Calculated properties

| compound | symmetry | case | functional | result |
|---|---|---|---|---|
| Cs2TiCl4 | Cmcm | - | HSE06 | theoretical VBM–CBM gap 2.5 eV |
| Ag1 F4 Mn1 | P-1 | - | PBE | maximum local magnetic moment 3.18 μ_B; volume magnetization μ_0M 0.50 T; energy of the lowest non-ferromagnetic order relative to the ferromagnetic state 8 meV per magnetic atom |
| Li1 Na2 Se3 | Pm | non-spin-polarized | HSE06 | theoretical E_g (direct) 1.79 eV; calculated density 3.29 g/cm³ |
| Cu1 F6 Gd1 | I4/m | - | r2SCAN | cell volume per atom 16 Å³/atom |